Relaxed structures from a DFT study of Ga on Si's site next to interstitial Mn in Si (Fd-3m)

They can include metastable forms and reference structures, such as a clean host or a free molecule. Learned potentials proposed many of the starting structures, and made any amorphous part.

A periodic cell (GaMnSi215, net moment 4 μB), relaxed in HSE06:
217
Lattice="16.3327 0 0 0 0 16.3327 0 -16.3327 0" pbc="T T T"
Si 6.122 -15.652 0.68
Mn 14.31 -15.66 0.661
Si 0.684 -15.628 0.7
Si 11.515 -15.644 0.66
Si 3.412 -12.926 0.676
Si 8.84 -12.93 0.682
Si 14.297 -12.939 0.674
Si 0.677 -10.207 0.68
Si 6.125 -10.205 0.681
Si 11.572 -10.207 0.683
Si 3.402 -7.488 0.681
Si 8.843 -7.49 0.681
Si 14.292 -7.484 0.68
Si 0.681 -4.761 0.679
Si 6.121 -4.764 0.681
Si 11.56 -4.776 0.676
Si 14.274 -2.098 0.698
Si 3.394 -2.036 0.68
Si 8.84 -2.044 0.679
Si 4.764 -14.29 2.043
Si 7.482 -11.566 2.043
Si 12.93 -11.579 2.042
Si 2.062 -11.55 2.033
Si 4.769 -8.84 2.041
Si 10.208 -8.847 2.044
Si 15.651 -8.845 2.042
Si 2.041 -6.124 2.039
Si 7.487 -6.121 2.041
Si 12.929 -6.125 2.042
Si 4.758 -3.398 2.04
Si 10.205 -3.406 2.034
Si 7.482 -0.68 2.041
Si 10.198 -14.285 2.052
Si 15.715 -14.236 2.142
Si 15.649 -3.415 2.056
Si 2.039 -0.665 2.05
Si 12.897 -0.716 2.075
Si 3.412 -15.656 3.408
Si 8.837 -15.651 3.407
Si 6.123 -12.928 3.404
Si 11.565 -12.929 3.407
Si 3.413 -10.197 3.406
Si 8.846 -10.208 3.403
Si 14.289 -10.207 3.4
Si 0.681 -7.485 3.403
Si 6.129 -7.481 3.403
Si 11.569 -7.485 3.403
Si 3.402 -4.764 3.402
Si 8.847 -4.762 3.403
Si 14.296 -4.776 3.412
Si 11.537 -2.053 3.435
Si 0.685 -2.046 3.4
Si 6.123 -2.042 3.403
Si 14.311 -15.644 3.457
Si 0.727 -12.865 3.457
Si 2.056 -14.296 4.776
Si 7.48 -14.288 4.768
Si 12.919 -14.285 4.774
Si 4.765 -11.567 4.765
Si 10.205 -11.568 4.767
Si 15.644 -11.547 4.786
Si 2.043 -8.844 4.764
Si 7.487 -8.845 4.764
Si 12.928 -8.847 4.764
Si 4.764 -6.124 4.762
Si 10.209 -6.123 4.763
Si 15.652 -6.133 4.772
Si 2.042 -3.404 4.764
Si 7.485 -3.402 4.763
Si 12.938 -3.406 4.767
Si 4.768 -0.68 4.77
Si 10.192 -0.671 4.779
Si 15.669 -0.695 4.776
Si 0.685 -15.653 6.132
Si 6.124 -15.652 6.13
Si 11.565 -15.651 6.134
Si 3.409 -12.926 6.132
Si 8.845 -12.93 6.126
Si 14.289 -12.93 6.131
Si 0.684 -10.198 6.135
Si 6.126 -10.206 6.125
Si 11.568 -10.208 6.125
Si 3.404 -7.484 6.124
Si 8.847 -7.484 6.124
Si 14.29 -7.49 6.129
Si 0.681 -4.765 6.126
Si 6.125 -4.764 6.124
Si 11.568 -4.762 6.124
Si 3.403 -2.042 6.126
Si 8.841 -2.044 6.13
Si 14.293 -2.044 6.132
Si 4.764 -14.291 7.491
Si 10.204 -14.288 7.491
Si 15.653 -14.292 7.489
Si 2.042 -11.569 7.489
Si 7.485 -11.568 7.486
Si 12.928 -11.566 7.489
Si 4.764 -8.846 7.486
Si 10.208 -8.845 7.485
Si 15.651 -8.846 7.489
Si 2.043 -6.125 7.485
Si 7.486 -6.124 7.485
Si 12.931 -6.121 7.485
Si 4.766 -3.404 7.484
Si 10.209 -3.402 7.487
Si 15.654 -3.405 7.491
Si 2.046 -0.681 7.491
Si 7.486 -0.679 7.485
Si 12.931 -0.68 7.489
Si 8.842 -15.652 8.847
Si 0.682 -12.93 8.848
Si 6.124 -12.928 8.848
Si 11.568 -12.928 8.849
Si 3.404 -10.208 8.848
Si 8.846 -10.206 8.846
Si 14.291 -10.205 8.847
Si 0.683 -7.491 8.842
Si 6.125 -7.485 8.846
Si 11.569 -7.481 8.843
Si 3.405 -4.765 8.844
Si 8.848 -4.764 8.846
Si 0.682 -2.042 8.849
Si 6.132 -2.043 8.84
Si 11.569 -2.042 8.849
Si 3.403 -15.652 8.851
Si 14.292 -15.652 8.85
Si 14.291 -4.764 8.851
Si 2.037 -14.294 10.214
Si 7.48 -14.291 10.207
Si 12.928 -14.29 10.208
Si 4.763 -11.57 10.209
Si 10.207 -11.567 10.206
Si 15.653 -11.564 10.204
Si 2.042 -8.848 10.208
Si 7.486 -8.846 10.208
Si 12.93 -8.84 10.202
Si 4.764 -6.125 10.207
Si 10.209 -6.124 10.207
Si 15.653 -6.138 10.197
Si 2.045 -3.405 10.205
Si 7.487 -3.403 10.206
Si 12.932 -3.398 10.214
Si 4.777 -0.681 10.194
Si 10.201 -0.68 10.203
Si 15.652 -0.681 10.211
Si 0.682 -4.784 11.548
Si 3.425 -2.043 11.547
Si 0.675 -15.654 11.576
Si 6.12 -15.652 11.569
Si 11.563 -15.656 11.56
Si 3.401 -12.931 11.57
Si 8.84 -12.926 11.562
Si 14.295 -12.926 11.56
Si 0.681 -10.209 11.569
Si 6.123 -10.208 11.568
Si 11.566 -10.197 11.559
Si 3.404 -7.488 11.568
Si 8.847 -7.484 11.567
Si 14.291 -7.488 11.57
Si 6.127 -4.765 11.567
Si 11.57 -4.764 11.57
Si 8.846 -2.042 11.568
Si 14.291 -2.036 11.578
Si 4.758 -14.294 12.934
Si 10.195 -14.296 12.916
Si 15.64 -14.284 12.932
Si 2.041 -11.571 12.931
Si 7.483 -11.569 12.929
Si 12.939 -11.55 12.91
Si 4.764 -8.848 12.929
Si 10.207 -8.844 12.929
Si 15.654 -8.848 12.931
Si 2.044 -6.128 12.928
Si 7.487 -6.125 12.929
Si 12.932 -6.124 12.931
Si 4.767 -3.405 12.927
Si 10.207 -3.404 12.929
Si 15.659 -3.43 12.902
Si 2.071 -0.687 12.901
Si 7.481 -0.681 12.926
Si 12.921 -0.665 12.933
Si 11.515 -12.865 14.245
Si 0.767 -2.125 14.205
Si 3.395 -15.654 14.296
Si 8.84 -15.653 14.287
Si 14.271 -15.628 14.287
Si 0.683 -12.937 14.289
Si 6.123 -12.93 14.29
Si 3.402 -10.209 14.29
Si 8.837 -10.198 14.288
Si 14.292 -10.207 14.295
Si 0.681 -7.485 14.291
Si 6.129 -7.491 14.289
Si 11.569 -7.485 14.29
Si 3.423 -4.784 14.29
Si 8.846 -4.765 14.291
Si 14.292 -4.761 14.291
Si 6.122 -2.042 14.29
Si 11.572 -2.046 14.287
Si 12.829 -14.236 15.589
Si 15.658 -11.577 15.646
Si 2.069 -3.43 15.645
Ga 15.74 -0.801 15.564
Si 10.196 -0.695 15.635
Si 2.04 -14.284 15.664
Si 7.483 -14.292 15.652
Si 4.768 -11.564 15.652
Si 10.186 -11.547 15.661
Si 2.041 -8.848 15.65
Si 7.482 -8.846 15.653
Si 12.93 -8.845 15.653
Si 4.774 -6.138 15.652
Si 10.2 -6.133 15.652
Si 15.653 -6.123 15.652
Si 7.481 -3.405 15.65
Si 12.915 -3.415 15.656
Si 4.761 -0.681 15.652

A periodic cell (GaMnSi215, charge +1, net moment 5 μB), relaxed in HSE06:
217
Lattice="16.3327 0 0 0 0 16.3327 0 -16.3327 0" pbc="T T T"
Si 0.692 -15.654 0.697
Si 6.12 -15.651 0.681
Si 3.4 -12.931 0.679
Si 8.83 -12.911 0.67
Si 14.29 -12.918 0.697
Si 0.68 -10.21 0.679
Si 6.121 -10.206 0.68
Si 11.568 -10.204 0.681
Si 3.405 -7.49 0.68
Si 8.844 -7.489 0.684
Si 14.292 -7.491 0.681
Si 0.699 -4.78 0.67
Si 6.122 -4.767 0.684
Si 11.556 -4.775 0.694
Si 8.836 -2.055 0.694
Si 3.407 -2.043 0.681
Si 11.494 -15.583 0.756
Si 14.36 -2.117 0.756
Si 4.762 -14.289 2.043
Si 15.658 -14.286 2.041
Si 2.042 -11.569 2.04
Si 7.478 -11.561 2.046
Si 12.933 -11.554 2.049
Si 4.763 -8.848 2.043
Si 10.207 -8.847 2.043
Si 15.655 -8.848 2.043
Si 2.05 -6.133 2.046
Si 7.484 -6.127 2.042
Si 12.932 -6.134 2.043
Si 4.764 -3.404 2.043
Si 10.2 -3.411 2.049
Si 2.057 -0.678 2.049
Si 7.476 -0.679 2.043
Si 10.142 -14.238 2.107
Si 15.706 -3.469 2.107
Si 12.928 -0.682 2.077
Si 3.41 -15.65 3.41
Si 8.823 -15.662 3.427
Si 14.304 -15.639 3.41
Si 0.684 -12.927 3.405
Si 6.122 -12.928 3.403
Si 11.579 -12.911 3.419
Si 3.403 -10.208 3.402
Si 8.846 -10.205 3.404
Si 14.293 -10.201 3.41
Si 0.683 -7.489 3.403
Si 6.123 -7.487 3.404
Si 11.566 -7.489 3.406
Si 3.405 -4.765 3.404
Si 8.84 -4.771 3.41
Si 14.282 -4.788 3.427
Si 11.556 -2.055 3.413
Si 0.699 -2.031 3.419
Si 6.122 -2.045 3.406
Si 2.044 -14.29 4.765
Si 7.475 -14.285 4.775
Si 12.929 -14.29 4.771
Si 4.763 -11.567 4.763
Si 10.204 -11.561 4.772
Si 15.654 -11.567 4.765
Si 2.044 -8.848 4.763
Si 7.485 -8.846 4.765
Si 12.93 -8.845 4.768
Si 4.765 -6.126 4.765
Si 10.207 -6.127 4.766
Si 15.659 -6.136 4.775
Si 2.05 -3.407 4.772
Si 7.484 -3.404 4.766
Si 12.932 -3.405 4.773
Si 4.766 -0.681 4.768
Si 10.206 -0.679 4.773
Si 15.653 -0.682 4.771
Si 6.123 -15.653 6.126
Si 11.569 -15.651 6.13
Si 0.683 -15.649 6.127
Si 3.405 -12.928 6.123
Si 8.846 -12.928 6.128
Si 14.294 -12.927 6.127
Si 0.683 -10.206 6.123
Si 6.125 -10.207 6.125
Si 11.57 -10.206 6.129
Si 3.403 -7.486 6.125
Si 8.846 -7.487 6.126
Si 14.291 -7.488 6.126
Si 0.683 -4.764 6.128
Si 6.123 -4.765 6.126
Si 11.566 -4.767 6.128
Si 3.405 -2.041 6.129
Si 8.844 -2.045 6.128
Si 14.292 -2.042 6.13
Si 4.77 -14.288 7.479
Si 10.207 -14.289 7.487
Si 15.654 -14.289 7.486
Si 2.045 -11.566 7.482
Si 7.486 -11.567 7.486
Si 12.93 -11.569 7.487
Si 4.764 -8.846 7.485
Si 10.207 -8.848 7.486
Si 15.656 -8.841 7.479
Si 2.044 -6.125 7.486
Si 7.485 -6.126 7.485
Si 12.93 -6.129 7.484
Si 4.763 -3.404 7.486
Si 10.207 -3.404 7.486
Si 15.655 -3.404 7.487
Si 2.042 -0.68 7.487
Si 7.482 -0.681 7.484
Si 12.931 -0.68 7.488
Si 3.417 -15.651 8.832
Si 8.839 -15.65 8.839
Si 14.293 -15.651 8.846
Si 0.685 -12.926 8.841
Si 6.126 -12.928 8.845
Si 11.57 -12.931 8.849
Si 3.404 -10.207 8.845
Si 8.848 -10.208 8.847
Si 14.292 -10.193 8.832
Si 0.683 -7.485 8.845
Si 6.125 -7.486 8.846
Si 11.57 -7.49 8.844
Si 3.403 -4.763 8.847
Si 8.846 -4.765 8.844
Si 14.293 -4.772 8.839
Si 0.68 -2.04 8.849
Si 6.121 -2.041 8.844
Si 11.568 -2.043 8.843
Si 2.067 -14.287 10.183
Si 7.485 -14.29 10.206
Si 12.935 -14.292 10.209
Si 4.767 -11.566 10.205
Si 10.209 -11.569 10.207
Si 15.657 -11.544 10.183
Si 2.045 -8.844 10.205
Si 7.486 -8.848 10.205
Si 12.93 -8.848 10.207
Si 4.763 -6.125 10.205
Si 10.204 -6.133 10.199
Si 15.654 -6.126 10.206
Si 2.042 -3.402 10.207
Si 7.478 -3.407 10.199
Si 12.933 -3.41 10.192
Si 4.763 -0.68 10.207
Si 10.201 -0.678 10.192
Si 15.652 -0.676 10.209
Si 0.716 -15.646 11.534
Si 14.297 -12.895 11.534
Si 11.552 -15.654 11.557
Si 6.123 -15.649 11.566
Si 3.408 -12.926 11.564
Si 8.844 -12.927 11.566
Si 0.685 -10.203 11.564
Si 6.126 -10.206 11.567
Si 11.57 -10.21 11.57
Si 3.405 -7.485 11.567
Si 8.846 -7.489 11.567
Si 14.294 -7.488 11.566
Si 0.684 -4.767 11.566
Si 6.122 -4.764 11.567
Si 11.579 -4.78 11.55
Si 14.29 -2.058 11.557
Si 3.4 -2.04 11.57
Si 8.83 -2.031 11.55
Si 15.756 -14.187 12.826
Si 4.763 -14.289 12.928
Si 10.209 -14.286 12.925
Si 7.485 -11.567 12.929
Si 12.935 -11.57 12.93
Si 2.067 -11.544 12.926
Si 4.77 -8.841 12.926
Si 10.207 -8.848 12.927
Si 15.654 -8.848 12.928
Si 2.044 -6.126 12.929
Si 7.475 -6.136 12.924
Si 12.929 -6.132 12.929
Si 10.142 -3.469 12.876
Si 4.762 -3.404 12.927
Si 15.658 -3.402 12.925
Si 2.041 -0.676 12.93
Si 7.479 -0.682 12.929
Si 12.907 -0.704 12.886
Ga 14.411 -15.533 14.172
Si 11.494 -2.117 14.222
Si 3.404 -15.651 14.29
Si 8.839 -15.639 14.278
Si 0.716 -12.895 14.285
Si 6.123 -12.927 14.288
Si 11.553 -12.918 14.293
Si 3.417 -10.193 14.29
Si 8.839 -10.201 14.289
Si 14.293 -10.207 14.29
Si 0.683 -7.488 14.288
Si 6.123 -7.488 14.292
Si 11.569 -7.491 14.29
Si 3.41 -4.772 14.289
Si 8.823 -4.788 14.3
Si 14.304 -4.771 14.278
Si 0.692 -2.058 14.293
Si 6.12 -2.042 14.29
Si 2.041 -14.292 15.647
Si 10.201 -11.554 15.649
Si 15.652 -11.57 15.647
Si 2.057 -3.41 15.649
Mn 12.986 -0.625 15.597
Si 7.479 -14.29 15.653
Si 12.907 -14.247 15.675
Si 4.763 -11.569 15.652
Si 2.042 -8.848 15.652
Si 7.482 -8.845 15.652
Si 12.931 -8.849 15.651
Si 4.766 -6.129 15.652
Si 10.206 -6.134 15.651
Si 15.653 -6.132 15.653
Si 7.476 -3.405 15.651
Si 12.928 -3.438 15.654
Si 4.762 -0.68 15.651
Si 10.173 -0.682 15.654
Si 15.697 -0.704 15.675

A periodic cell (GaMnSi215, net moment 4 μB), relaxed in HSE06:
217
Lattice="16.3327 0 0 0 0 16.3327 0 -16.3327 0" pbc="T T T"
Si 0.68 -15.664 0.686
Si 6.123 -15.651 0.679
Si 11.469 -15.59 0.734
Si 3.398 -12.934 0.677
Si 8.835 -12.916 0.675
Si 14.28 -12.931 0.686
Si 0.677 -10.213 0.677
Si 6.12 -10.207 0.68
Si 11.568 -10.207 0.68
Si 3.404 -7.491 0.68
Si 8.844 -7.491 0.682
Si 14.292 -7.488 0.679
Si 0.696 -4.776 0.675
Si 6.12 -4.767 0.682
Si 11.559 -4.774 0.686
Si 8.837 -2.052 0.686
Si 14.355 -2.142 0.735
Si 3.404 -2.043 0.68
Si 4.763 -14.29 2.041
Si 15.655 -14.289 2.034
Si 2.041 -11.57 2.039
Si 7.48 -11.562 2.044
Si 12.935 -11.559 2.044
Si 4.764 -8.847 2.043
Si 10.208 -8.848 2.042
Si 15.654 -8.848 2.041
Si 2.049 -6.131 2.044
Si 7.485 -6.126 2.041
Si 12.929 -6.131 2.041
Si 4.763 -3.403 2.042
Si 10.205 -3.406 2.041
Si 2.052 -0.676 2.044
Si 7.48 -0.682 2.041
Si 12.937 -0.674 2.032
Si 10.155 -14.244 2.105
Si 15.7 -3.457 2.105
Si 3.408 -15.651 3.406
Si 8.826 -15.66 3.423
Si 14.298 -15.646 3.394
Si 0.681 -12.93 3.4
Si 6.123 -12.929 3.402
Si 11.579 -12.91 3.421
Si 3.402 -10.209 3.401
Si 8.847 -10.206 3.404
Si 14.292 -10.203 3.406
Si 0.682 -7.488 3.402
Si 6.125 -7.486 3.403
Si 11.568 -7.489 3.404
Si 3.405 -4.765 3.404
Si 8.845 -4.766 3.403
Si 14.283 -4.785 3.423
Si 0.702 -2.033 3.421
Si 6.122 -2.043 3.405
Si 11.569 -2.042 3.392
Si 2.042 -14.29 4.762
Si 7.477 -14.287 4.773
Si 12.932 -14.294 4.764
Si 4.763 -11.567 4.763
Si 10.206 -11.558 4.774
Si 15.654 -11.569 4.762
Si 2.044 -8.848 4.763
Si 7.486 -8.845 4.765
Si 12.931 -8.846 4.766
Si 4.766 -6.125 4.765
Si 10.208 -6.125 4.763
Si 15.657 -6.135 4.773
Si 2.053 -3.405 4.774
Si 7.486 -3.403 4.763
Si 12.929 -3.4 4.764
Si 4.765 -0.68 4.766
Si 10.211 -0.682 4.764
Si 15.65 -0.68 4.764
Si 0.681 -15.65 6.123
Si 6.122 -15.653 6.125
Si 11.57 -15.653 6.125
Si 3.404 -12.929 6.122
Si 8.847 -12.928 6.127
Si 14.294 -12.931 6.123
Si 0.682 -10.208 6.122
Si 6.125 -10.207 6.124
Si 11.57 -10.202 6.131
Si 3.404 -7.486 6.124
Si 8.848 -7.485 6.126
Si 14.291 -7.489 6.125
Si 0.683 -4.764 6.127
Si 6.126 -4.763 6.126
Si 11.568 -4.763 6.124
Si 3.409 -2.041 6.131
Si 8.848 -2.043 6.124
Si 14.291 -2.041 6.125
Si 4.769 -14.288 7.48
Si 10.209 -14.29 7.485
Si 15.654 -14.29 7.486
Si 2.044 -11.567 7.483
Si 7.487 -11.567 7.486
Si 12.931 -11.569 7.483
Si 4.765 -8.846 7.485
Si 10.209 -8.843 7.489
Si 15.656 -8.842 7.48
Si 2.044 -6.124 7.486
Si 7.487 -6.124 7.486
Si 12.93 -6.128 7.481
Si 4.769 -3.403 7.49
Si 10.209 -3.402 7.486
Si 15.654 -3.403 7.485
Si 2.042 -0.68 7.483
Si 7.483 -0.681 7.481
Si 12.932 -0.68 7.486
Si 3.414 -15.651 8.832
Si 8.84 -15.652 8.837
Si 14.293 -15.651 8.848
Si 0.684 -12.927 8.843
Si 6.127 -12.928 8.845
Si 11.572 -12.931 8.847
Si 3.404 -10.207 8.846
Si 8.849 -10.207 8.847
Si 14.292 -10.197 8.832
Si 0.683 -7.485 8.846
Si 6.126 -7.485 8.846
Si 11.571 -7.484 8.849
Si 3.404 -4.762 8.847
Si 8.848 -4.763 8.847
Si 14.292 -4.771 8.837
Si 0.681 -2.039 8.847
Si 6.127 -2.041 8.849
Si 11.569 -2.042 8.846
Si 2.063 -14.289 10.187
Si 7.486 -14.291 10.206
Si 12.932 -14.29 10.21
Si 4.767 -11.566 10.206
Si 10.21 -11.569 10.207
Si 15.654 -11.548 10.187
Si 12.931 -8.85 10.207
Si 2.045 -8.844 10.206
Si 7.488 -8.846 10.207
Si 4.765 -6.123 10.206
Si 10.208 -6.124 10.209
Si 15.653 -6.125 10.206
Si 2.042 -3.401 10.207
Si 7.487 -3.403 10.209
Si 12.936 -3.411 10.195
Si 4.761 -0.681 10.207
Si 10.2 -0.675 10.195
Si 15.654 -0.679 10.21
Si 0.71 -15.645 11.541
Si 14.299 -12.902 11.541
Si 6.121 -15.65 11.565
Si 11.555 -15.655 11.556
Si 3.407 -12.926 11.565
Si 8.847 -12.929 11.567
Si 0.685 -10.204 11.565
Si 6.127 -10.206 11.567
Si 11.572 -10.213 11.572
Si 3.405 -7.484 11.567
Si 8.849 -7.486 11.568
Si 14.294 -7.49 11.565
Si 0.682 -4.764 11.567
Si 6.125 -4.762 11.568
Si 11.578 -4.767 11.565
Si 14.289 -2.056 11.556
Si 3.398 -2.039 11.573
Si 8.845 -2.033 11.565
Si 15.74 -14.205 12.845
Si 4.762 -14.29 12.929
Si 10.212 -14.286 12.925
Si 7.485 -11.568 12.929
Si 12.931 -11.578 12.935
Si 2.065 -11.547 12.928
Si 4.772 -8.839 12.927
Si 10.209 -8.848 12.929
Si 15.654 -8.849 12.929
Si 2.043 -6.126 12.928
Si 7.481 -6.13 12.927
Si 12.933 -6.131 12.927
Si 4.763 -3.403 12.929
Si 10.177 -3.434 12.918
Si 15.658 -3.399 12.925
Si 2.034 -0.68 12.935
Si 7.48 -0.678 12.927
Si 12.914 -0.697 12.873
Ga 14.38 -15.563 14.17
Si 3.401 -15.652 14.289
Si 8.835 -15.635 14.276
Si 0.711 -12.9 14.284
Si 6.121 -12.925 14.29
Si 11.561 -12.932 14.305
Si 3.417 -10.194 14.29
Si 8.841 -10.203 14.29
Si 14.292 -10.21 14.289
Si 0.686 -7.49 14.29
Si 6.126 -7.485 14.292
Si 11.57 -7.489 14.29
Si 3.408 -4.77 14.29
Si 8.832 -4.779 14.299
Si 14.309 -4.775 14.276
Si 11.537 -2.074 14.255
Si 0.679 -2.05 14.305
Si 6.122 -2.041 14.29
Si 2.035 -14.296 15.649
Si 10.203 -11.559 15.647
Si 15.648 -11.576 15.649
Si 2.052 -3.408 15.647
Mn 12.951 -0.66 15.644
Si 7.479 -14.287 15.651
Si 12.911 -14.287 15.676
Si 4.76 -11.568 15.652
Si 2.043 -8.851 15.652
Si 7.482 -8.847 15.652
Si 12.931 -8.85 15.651
Si 4.764 -6.129 15.652
Si 10.204 -6.134 15.653
Si 15.657 -6.132 15.651
Si 12.951 -3.456 15.66
Si 7.477 -3.407 15.653
Si 4.761 -0.68 15.651
Si 10.154 -0.661 15.659
Si 15.656 -0.7 15.676
